First-principles data

* Sn3TiS7Se [R3m, #160], Cl substituting for S (ClS) (site 3 of 3), 1 out of 14: DFT (PBEsol) substitution energy -0.81 eV